Calculated properties

r2SCAN run on C (Fd-3m), interstitial C next to interstitial C, charge -1, C1 symmetry, local vibrational mode: the 7th highest of 9 found about its light atoms finished: share of the mode's kinetic energy on the defect's C with the longer distance to its nearest C = 0.22, fraction of the mode's kinetic energy on a nearby C atom (larger contribution of 2 such atoms) = 0.16, modal KE fraction (nearby C, lower value of 2) = 0.14, proportion of the vibrational mode's kinetic energy localised on one carbon atom 1.42 Å from the defect's carbon = 0.10, proportion of the vibrational mode's kinetic energy localised on one carbon atom 1.43 Å from the defect's carbon = 0.08, angle of the motion from a ⟨100⟩ direction for the defect's C with the longer distance to its nearest C = 20 °